{"compound": "Ca4H6BrCl", "space_group": "C2/m", "method": "HSE06", "theoretical VBM–CBM gap [eV]": 2.61}
{"compound": "AlSiAs", "space_group": "Cm", "method": "r2SCAN+D3(BJ)", "volume per atom [Å3/atom]": 21.8}